| compound | symmetry | method | remark | result |
|---|---|---|---|---|
| Ni2PtW | Pnma | r2SCAN meta-GGA | - | nearest neighbours (W–Ni) 2.48 Å; nearest neighbours (Ni–Pt) 2.57 Å |
| Pd2TaTi | P4/mmm | r2SCAN meta-GGA | - | calculated band gap 0.0 eV |
| Y6In2BO | Fm-3m | r2SCAN meta-GGA | metallic, and in good metals electrons carry most of the heat | bulk over shear modulus 1.31; longitudinal sound speed 5.28 km/s; transverse sound speed 3.25 km/s; mean sound speed 3.59 km/s; Debye temperature 372 K; minimum lattice thermal conductivity 0.79 W/(m K) |
| AsLaSe | I4/mmm | r2SCAN+rVV10 | - | states at the Fermi level 0.14 per eV per atom |
| C16H15NOS | Cc | r2SCAN+rVV10 | - | nearest neighbours (C–H) 1.08 Å; nearest neighbours (C–O) 1.23 Å; nearest neighbours (C–N) 1.34 Å; nearest neighbours (C–C) 1.37 Å; nearest neighbours (C–S) 1.71 Å |
| GaSb2Zr5 | I4/mcm | r2SCAN meta-GGA | - | electrons per atom (filled shells, Zr 4d) 3.2; band centre from the Fermi level (filled shells, Zr 4d) -1.71 eV; electrons per atom (filled shells, Ga 4s) 1.1; band centre from the Fermi level (filled shells, Ga 4s) -6.71 eV; electrons per atom (filled shells, Ga 4p) 2.4; band centre from the Fermi level (filled shells, Ga 4p) -2.43 eV |
| Cm5Tc2O12 | C2/m | r2SCAN meta-GGA | - | volume 14 Å³/atom |
| I6Rb2W | I4/m | r2SCAN+U+rVV10 | - | sizes of spin moments (with spin-orbit coupling, W) 1.60 μB |
| NiSi2Sr | R-3m | r2SCAN meta-GGA | - | permittivity at 633 nm (ε1) 1.6; permittivity at 633 nm (ε2) 9.7 |
| BiGaSnSr2 | Pmmn | r2SCAN+rVV10 | - | permittivity at 633 nm (ε1) 10; permittivity at 633 nm (ε2) 16 |
| NbSe2 | P63mc | HSE06 hybrid DFT | - | sizes of the largest moments within atomic spheres (Nb) 0.61 μB |
| FeO9Sb2Sr3 | C2/m | r2SCAN+U | - | resistivity times mean free path along worst axis 680 ×10⁻¹⁶ Ω m² |